DFT results

- NiSi (Pnma), Cu on Ni's site: r2SCAN Bader charge of Cu -0.25 e, magnetic moment of Cu 0.0 μB, relaxation volume 2.6 Å³, shortest Cu-Si distance 2.32 Å, shortest Cu-Ni distance 2.62 Å
- aqueous cleavage of the Ge-S bond of Ge(OH)3-SGeH3 (a cluster model of sulfur-passivated germanium) by HCl, with 3 extra water molecules treated explicitly, 1 mol L⁻¹ preassembled etchant, via an associative pathway: PBE0-D3(BJ)/SMD//B3LYP-D4 (remark: this method missed its lab check; the change with temperature is unreliable) log10 of the Eyring rate per bond in s⁻¹ (80 °C, 1 mol/L of preassociated etchant) 0.7
- a free-standing (010) film of 6 cation layers cut from polar orthorhombic (Pca21) ZrO2, polar axis c, bare: r2SCAN on r2SCAN+rVV10 geometries (remark: not checked against measurements) surface energy (mean of both faces) 1.86 J/m2, energy relative to the bulk monoclinic (P21/c) phase 569.4 meV per cation, energy of the crystal that it was cut from relative to the bulk monoclinic (P21/c) phase 50.0 meV per cation, magnitude of the difference between its faces' vacuum levels 0.00 eV
- CH3CH2CH2CH_ads on rhodium (111): rev-vdW-DF2 (remark: some starts fell apart, so it may be short-lived) shortest bond from adsorbate C to surface Rh 2.02 Å, shortest bond from adsorbate H to surface Rh 1.72 Å, C-H bond length within the adsorbate 1.25 Å, longest C-C bond length within the adsorbate 1.54 Å
- uncovered, distorted (100) face of TaN in its cubic phase, Mo atom (bonded to 2 O and 2 Cl, and to N of the surface) of intact adsorbed MoO2Cl2, θ = 0.65 nm⁻²: r2SCAN ΔSCF on r2SCAN+rVV10 geometries (remark: not checked against measurements; the thin slab distorts; the surface is metastable, as it has a lower form; the slab is probably too thin, so it may be 0.4 eV off; less sure for a transition metal in a compound) core-level Mo 3d5/2 binding-energy shift (relative to Mo bonded to 2 O and 2 Cl in gaseous MoO2Cl2, after adding the adsorbate-free surface's work function) -7.65 eV, initial-state part of the Mo 3d5/2 shift (relative to Mo bonded to 2 O and 2 Cl in gaseous MoO2Cl2, after adding the adsorbate-free surface's work function) -3.76 eV, final-state (screening) part of the Mo 3d5/2 shift (relative to Mo bonded to 2 O and 2 Cl in gaseous MoO2Cl2, after adding the adsorbate-free surface's work function) -3.89 eV
- ZB InP, phosphorus-site oxygen adjacent to indium-site cadmium, charge 0, C3v symmetry, local vibrational mode: the highest of 2, 2-fold degenerate: PBEsol at r2SCAN's lattice (remark: the structure may be metastable in r2SCAN) harmonic wavenumber (64-site cell, one k-point) 384 cm-1
- Si0.5Ge0.5(100)-(2×1):H surface (initially one H per dimer atom) with HCl added at a coverage of 2.4 nm⁻², recoil ejection of SiCl3 from the surface, SiCl3 launched as a whole with 3.928 eV along the outward normal, its Si having 1 bond to surface Ge and lying 1.08 Å below the outermost atom, 1.22 nm² surface cell, T = 0 K, single trajectory: r2SCAN molecular dynamics rise of the SiCl3 (at 22.79 fs) 0.52 Å, rise of the SiCl3 (at 46.99 fs) 1.01 Å, rise of the SiCl3 (at 77.79 fs) 1.52 Å, rise of the SiCl3 (at 119.59 fs) 2.02 Å, rise of the SiCl3 (at 185.59 fs) 2.51 Å
- amorphous In-Ga-Zn oxide (In:Ga:Zn = 4:2:3), O atom (bonded to 1 In, 1 Ga and 1 Zn at 1.83 to 2.21 Å) (the lower in coupling of 2 such), defect-free, quenched sample 3: r2SCAN (remark: such values missed their lab check; a learned potential made the glass) quadrupole coupling C_Q of ¹⁷O 2.39 MHz, field-gradient asymmetry η 0.47
- gaseous AlMe(nBu)⁺, singlet, cation of: butyl(methyl)aluminium: ωB97X-D3(BJ) Hirshfeld charge on the Al atom 0.75 e, Hirshfeld charge on the methyl ligand -0.04 e, Hirshfeld charge on the butyl ligand 0.29 e
- bare MgO(100), reaction Mg* + SiCl4(g) → [1 Si in Mg's place, with 2 Cl adsorbed]* + MgCl2(g) at a top Mg atom (originally bonded to 5 O), 1.41 nm² cell: RPBE//r2SCAN+rVV10 (remark: not checked against measurements) reaction energy of the conversion -0.05 eV
- B3 AlP, aluminum-site tungsten: r2SCAN with HSE06 band edges (remark: spin-orbit coupling matters here, and is left out; less sure for a partly filled d or f shell; a charge may not be stable) transition level above valence band (+2/+1) 0.17 eV, transition level below conduction band (+2/+1) 2.12 eV, transition level above valence band (0/-1) 2.21 eV, transition level below conduction band (0/-1) 0.07 eV
- Si–Si bond-breaking reaction in H2O solution between the HF2⁻ anion and a corner Si(OH)-Si unit of the H-saturated Si10 cage representing a silicon (111) facet, 3 additional explicit H₂O, etchant at 1 mol L⁻¹, associative reaction path: LC-ωPBE-D3(BJ)/SMD//B3LYP-D4 (remark: this method missed its lab check; no saddle was found, so a constrained structure stands in for it) Gibbs energy of the second transition state relative to the separated reactants (Si-Si breaks and H transfer, 25 °C) 92.0 kJ/mol
- two-atom system of uncharged He and As in free space, lowest state found, E_int/Vnn, with Vnn the nuclear repulsion energy: scalar-relativistic r2SCAN (remark: not checked against measurements) screening function (1.3 Å apart) 0.00609, screening function (1.4 Å apart) 0.00509, screening function (1.5 Å apart) 0.00449, screening function (1.6 Å apart) 0.00415, screening function (1.8 Å apart) 0.00333, screening function (2 Å apart) 0.00209
- Cl atom loss from gaseous ZrCl3Br to form ZrCl2Br: B2GP-PLYP-D3(BJ)//ωB97X-D3(BJ) (remark: not checked against measurements) bond dissociation energy at 0 K 4.94 eV
- monoclinic (P21/c) ZrO2 with Be on 6.25% of the cation sites and compensating vacancies on 3.12% of the O sites, stress-free, one quasi-random Zr30Be2O62 cell: LDA (remark: not checked against measurements) theoretical band gap (counting any defect levels) 3.64 eV
- SiO2 (P3121, #152), low-quartz structure, tension ∥ [2-1-10], all other σij = 0: r2SCAN (remark: past the first instability in r2SCAN) distance between the Si-O neighbours that the load stretches most (at 35% tensile strain) 1.824 Å, distance between the Si-O neighbours that the load stretches most (at 36.2% tensile strain) 1.854 Å
- α-Al2O3 (R-3c, #167), aluminum-site magnesium, minimum-energy configuration at every charge state: HSEsol (remark: not checked against measurements) relaxation volume (charge +1, Fermi level at the valence band top) 6.7 Å³, relaxation volume (charge +1, Fermi level at the conduction band bottom) 14.7 Å³
- splitting of chemisorbed MoI4 into adsorbed MoI3 and an iodine adatom on Si-terminated MoSi2(112) with the tetragonal structure: r2SCAN+rVV10//rev-vdW-DF2 (remark: this method puts whole depositions too far uphill) reaction energy (each species adsorbed separately) -1.95 eV
- calcium adatom on a (110)-oriented, Ca-terminated surface of CrB-structure CaSi, unreconstructed, termination with the lowest surface energy: RPBE (remark: not checked against measurements; this ideal face wouldn't be stable in equilibrium) effective formation energy (against the bulk, stoichiometric crystal at 300 °C) 0.03 eV
- amorphous InGaZnO4 (cooled at 270 K/ps), O atom (bonded to 1 In and 3 Zn; 3.61 Å from the defect) at an O vacancy holding two H (charge +2; as one H on metal and a hydroxyl; the missing O was bonded to 2 In and 2 Zn; nearest metals Zn at 1.7 Å, Zn at 1.9 Å, In at 2.9 Å, In at 3.4 Å and Ga at 3.5 Å): HSE06 on r2SCAN geometries (remark: such values missed their lab check; a learned potential made the glass; includes a lasting rearrangement of the glass) quadrupole coupling C_Q of ¹⁷O 1.55 MHz
- La3Sn5 (Cmcm), r2SCAN structure, axes b < a < c: HSE06 + Boltzmann transport with a constant mean free path (remark: the same calculation in r2SCAN missed its lab check) apparent carrier density from the size of the mean Hall coefficient at 295 K 0.838 ×10²² cm⁻³, Hall mobility at 295 K per nm of mean free path 2.68 cm²/(V s)
- bare ruthenium(0001), trichloro(cyclopentadienyl)hafnium adsorbed on a full inhibitor layer of aniline (bound by aniline → C6H6N* + ½ H2; 1.9 per nm²), cell footprint 1.57 nm², gas pressure set to 10 Pa: transition-state theory on r2SCAN+rVV10 (remark: not checked against measurements; with estimated vibrations) log10 of the equilibrium fractional coverage by the intact molecule, ignoring reactions (250 °C) 0.0
- two-atom system of uncharged Sc and Lu in free space, lowest electronic state found, unrestricted calculation: scalar-relativistic r2SCAN net number of unpaired spins (0.7 Å apart) 2, net number of unpaired spins (0.8 Å apart) 2, net number of unpaired spins (0.9 Å apart) 0.00, net number of unpaired spins (1 Å apart) 0.00, net number of unpaired spins (1.1 Å apart) 4, net number of unpaired spins (1.2 Å apart) 4
- N adlayer on δ-Ni2Si (100) with Ni termination, indexed with b < a < c, A = 1.05 nm²: rev-vdW-DF2 (remark: not checked against measurements; the surface itself rearranges; may be far too high, as forms that rebuild the surface were set aside) mean formation energy per adsorbate (7.6 per nm², against N2(g)) 0.36 eV, mean formation energy per adsorbate (9.6 per nm², against N2(g)) 0.44 eV